Simulation summary

a polar Pca2_1 Hf0.5Zr0.5O2(001) slab between the (110) faces of two molybdenum electrodes shorted together (8 cation planes thick, ordered alloy, bcc Mo strained to fit the film, abrupt single-domain model, polarization counted from cubic fluorite, polarized from bottom to top, with one O vacancy between cation planes 6 and 7 from the bottom, on a site that is fourfold in the bulk, one per 79 Å², neutral cell, planes counted from the interface that the polarization points away from) was studied in r2SCAN+rVV10 (remark: not checked against measurements), where its local band energy relative to EF in cation plane 1, with the defect minus without equals -0.01 eV, its local band energy relative to EF in cation plane 2, with the defect minus without equals -0.03 eV, its local band energy relative to EF in cation plane 3, with the defect minus without equals -0.04 eV, its local band energy relative to EF in cation plane 4, with the defect minus without equals -0.06 eV, its local band energy relative to EF in cation plane 5, with the defect minus without equals -0.08 eV and its local band energy relative to EF in cation plane 6, with the defect minus without equals -0.03 eV.
Within r2SCAN+rVV10, a shorted capacitor of polar (Pca21) Hf0.5Zr0.5O2 (111) between Ru(0001) electrodes (6 cation planes thick, ordered alloy, hcp Ru strained to fit the film, abrupt single-domain model, polarization counted from cubic fluorite, polarized from bottom to top, with one O vacancy just under cation plane 3 from the bottom (by its place in the cubic fluorite), on a site that is fourfold in the bulk, one per 45 Å², neutral cell, planes counted from the interface that the polarization points away from) (remark: not checked against measurements) is found to have a local band energy relative to EF in cation plane 1, with the defect minus without of -0.02 eV, a local band energy relative to EF in cation plane 2, with the defect minus without of -0.02 eV, a local band energy relative to EF in cation plane 3, with the defect minus without of 0.06 eV, a local band energy relative to EF in cation plane 4, with the defect minus without of -0.06 eV, a local band energy relative to EF in cation plane 5, with the defect minus without of -0.02 eV and a local band energy relative to EF in cation plane 6, with the defect minus without of 0.00 eV.